{"formula": "reaction of adsorbed CH with adsorbed O to form adsorbed OH and adsorbed C on Ru(0001)", "xc": "optB88-vdW//rev-vdW-DF2", "remark": "the same calculation in rev-vdW-DF2 missed its lab check", "activation barrier from reactants adsorbed at infinite separation [eV]": 1.98}
{"formula": "MoO2Br2 + B → MoO2Br + BBr reaction with all species adsorbed on Mo(321)", "xc": "r²SCAN+rVV10//rev-vdW-DF2", "remark": "the same calculation in rev-vdW-DF2 missed its lab check; the saddle has no imaginary mode on a rigid slab; close to its periodic image, so may depend on the cell's size; the barrier may be too low, as DFT didn't follow the whole path", "activation barrier from reactants adsorbed at infinite separation [eV]": 1.61}
{"formula": "the reaction C6H6* + O* → cyclo[CCHCHCHCHCH]* + OH* on Rh(211)", "xc": "optB88-vdW//rev-vdW-DF2", "remark": "the same calculation in rev-vdW-DF2 missed its lab check", "activation barrier from reactants adsorbed at infinite separation [eV]": 1.43}
{"formula": "reaction Ir(EtCp)(cod)* + O* → Ir(EtCp)* + cyclo[CH(O)CH2CH2CHCHCH2CH2CH]* on Ir(111)", "case": "cod: 1,5-cyclooctadiene", "xc": "rev-vdW-DF2", "remark": "this method missed its lab check; the path may rise further; only an estimate, as no saddle converged", "activation barrier from reactants adsorbed at infinite separation [eV]": 0.31}